First-principles data

At the HSE06 hybrid DFT level, As on Ga's site with added H near the interface of Al2O3 on cation-terminated In0.5Ga0.5As(001) (depth 3.1 Å in In₀.₅Ga₀.₅As from interface 1, upper cation-terminated In₀.₅Ga₀.₅As(001)/Al₂O₃ interface) (remark: one site in one model; its depth differs with its charge) shows a net spin moment of the cell at charge 0 of 1 Bohr magnetons and a max. Hirshfeld spin per atom (As, q = 0) of 0.19 Bohr magnetons.
At the r2SCAN meta-GGA level, the (Si_{Ge} + Si_{Ge}) complex in hexagonal GeO₂ (charge 0, C1 symmetry, local vibrational mode: the 4th highest of 16) (remark: its lab check passed, but had no case like this; may lie within the host's longitudinal optical band) shows a harmonic frequency of 1028 cm-1 and a mode wavenumber in the harmonic approximation when both Si atoms in the defect are ³⁰Si rather than ²⁸Si of 1021 cm-1.
At the HSE06 ΔSCF on r2SCAN geometries level, the nearest metal to an H on metal at an O vacancy holding two H (charge +2) in amorphous mixed oxide of indium, gallium and zinc in the atomic proportions 1:1:2 (remark: not checked against measurements; a learned potential made the glass; without the cell's charged background, about 0.2 eV higher per unit of positive charge; some sites include a lasting rearrangement of the glass) shows a ΔE_B(Zn 2p) relative to the Zn average in the defect-free film (mean of 6 sites where the atom is Zn) of 0.43 eV, a min. ΔBE(Zn 2p) (6 Zn sites, vs. mean Zn BE of the defect-free film) of 0.02 eV and a Zn 2p chemical shift with respect to the average Zn 2p binding energy in the defect-free film, highest of 6 sites where that atom is zinc of 0.63 eV.
At the LAK on r2SCAN geometries level, an O atom (neighbours In at 2.07 Å (which has 5 O), Zn at 2.08 Å (4 O), In at 2.12 Å (5 O); 2.0 Å from the defect) at an O vacancy with one H 3.5 Å away (charge -1; as H on metal; the missing O was bonded to 3 In and 1 Zn; the metals nearest to the vacant site are Zn at 1.5 Å, Zn at 1.7 Å, Zn at 1.8 Å, Zn at 2.4 Å and Zn at 3.2 Å) in glassy InGaZnO₄ (remark: such values missed their lab check; a learned potential made the glass; metals trap two of the electrons, and in HSE06 such forms are almost never as stable as charge +1; includes a lasting rearrangement of the glass; the sign means little, as η is near 1) shows a NQCC C_Q for ¹⁷O of -2.17 MHz and an EFG asymmetry parameter η of 0.83.
According to r2SCAN meta-GGA, Na_{Al} in α-Al₂O₃ (C3-symmetric defect with net charge +1) (remark: the ground state's spin is unsure) has a mean separation of the defect's sodium atom from 3 neighbouring oxygen atoms of 2.081 Å and a net integrated spin magnetization of 3 Bohr magnetons.
At the r2SCAN+rVV10 level, one N2 molecule in Ga₂O₃ with an amorphous structure (most stable site in a single supercell, center 2.36 Å from the nearest unperturbed host atom, shortest guest–host distance d(N–O) = 2.37 Å, static) (remark: a learned potential made the glass) shows a highest harmonic eigenfrequency of the guest with the glass immobilised of 2460 cm-1, a harmonic vibrational frequency of the guest's 2nd highest mode with the glass atoms frozen of 330 cm-1, a 3rd highest guest harmonic frequency in the frozen-host approximation of 260 cm-1, a 4th highest harmonic frequency of the guest (host atoms fixed) of 220 cm-1, a 5th highest harmonic frequency of the guest (host atoms fixed) of 180 cm-1 and a 6th highest harmonic frequency of the guest (host atoms fixed) of 130 cm-1.
According to GGA-PBEsol, the band of the bend of OH bonded to two Hf (the 2nd highest in wavenumber of 4 such; one mode per cell) at the reacting site before the step O-H* + O-MoO2Cl* → (O)2MoO2* + HCl (earlier: MoO2Cl2 binds at O-H and loses Cl as HCl) on hydroxylated m-HfO₂(1̄11) surface (OH coverage: 2.3 nm⁻² terminal, 2.3 nm⁻² bridging) (A_cell = 1.3 nm²) (remark: not checked against measurements; other bonds also changed, which the equation doesn't show) has an infrared band strength per cell for out-of-plane polarisation of 1.6 km/mol.
According to rev-vdW-DF2, Ir substituting for one Ru atom at a depth of 4.4 Å in Ru(101̄1) (remark: this method missed its lab check on pure metals) has a substitution energy of Ir for Ru relative to bulk Ir and bulk Ru of -0.23 eV.